Calculated properties

Task: estimate the r2SCAN+rVV10 result for magnesium tin telluride (MgSnTe2) (R-3m, No. 166).
Answer: density of states within about 0.2 eV of the Fermi level 0.017 states/eV per atom

Task: estimate the DFT-r2SCAN result for Y4AsBiSb2 (Cmmm) (-3.6% biaxial strain in the (001) plane).
Answer: density of states within about 0.2 eV of the Fermi level 0.123 states/eV per atom, energy relative to the unstrained cell 33.70 meV/atom and mean in-plane stress, positive in tension -5.419 GPa

Q: What does GAM give for copper mercury lead sulfide (Cu2HgPbS4) (I-42m, No. 121)?
A: The density of states within about 0.2 eV of the Fermi level is 0.235 states/eV per atom.

Q: What does DFT (LDA) give for zinc zirconium nitride (Zn2ZrN2) (P-3m1, No. 164) (on the lattice of Mg2ZrN2)?
A: The density of states within about 0.2 eV of the Fermi level is 0.131 states/eV per atom.

Q: What does BLYP give for Co2NbSi2 (I4/mmm) (+2.4% biaxial strain in the (100) plane)?
A: The density of states within about 0.2 eV of the Fermi level is 0.522 states/eV per atom.

Task: estimate the DFT (LDA) result for Ba2Fe2OS2F2 (I4/mmm, No. 139).
Answer: density of states within about 0.2 eV of the Fermi level 0.593 states/eV per atom, spin polarisation near the Fermi level -49.41 % and largest spin moment on one atom 3.259 μB

Task: estimate the PBEsol+D3(BJ) result for intermetallic RbSr2Ca3 (P4/mmm, No. 123) (on the lattice of BaSr2Ca3).
Answer: density of states within about 0.2 eV of the Fermi level 1.126 states/eV per atom

Q: What does DFT-HSE06 give for platinum gallium phosphide (Pt5GaP) (P4/mmm, No. 123)?
A: The density of states within about 0.2 eV of the Fermi level is 0.104 states/eV per atom.

Q: What does WC give for intermetallic Nb2VRh (P4/mmm, No. 123)?
A: The density of states within about 0.2 eV of the Fermi level is 0.898 states/eV per atom and the mean Fermi velocity is 2.920 10⁵ m/s.

Q: What does optB88-vdW give for intermetallic Zr2Ir3Al2 (R-3m, No. 166) (on the lattice of Zr2Ir3In2)?
A: The density of states within about 0.2 eV of the Fermi level is 0.359 states/eV per atom.

Q: What does r2SCAN+SOC give for ScGeS (P4/nmm, No. 129) (on the lattice of YGeS)?
A: The density of states within about 0.2 eV of the Fermi level is 0.350 states/eV per atom.

Q: What does MS-PBEl give for NiCu2Sn2 (P-6m2) (+2.4% shear strain between [1-100] and [0001])?
A: The density of states within about 0.2 eV of the Fermi level is 0.254 states/eV per atom.

Q: What does DFT-PBEsol give for intermetallic RuPt2Ag (P4/mmm, No. 123)?
A: The density of states within about 0.2 eV of the Fermi level is 1.029 states/eV per atom, the mean Fermi velocity is 3.573 10⁵ m/s, the shear modulus (Hill average) is 95.23 GPa, the Young's modulus (Hill average) is 251.3 GPa, the elastic constant C11 is 429.4 GPa and the elastic constant C12 is 121.8 GPa.

Q: What does DFT (LDA) give for Zr5Mo2 (I4/mmm)?
A: The density of states within about 0.2 eV of the Fermi level is 1.567 states/eV per atom.

Q: What does DFT (LDA) give for Heusler VFe2Ga?
A: The density of states within about 0.2 eV of the Fermi level is 0.176 states/eV per atom and the mean Fermi velocity is 2.195 10⁵ m/s.

Q: What does SCAN give for intermetallic WRh2Al3 (P4/mmm, No. 123)?
A: The density of states within about 0.2 eV of the Fermi level is 0.553 states/eV per atom.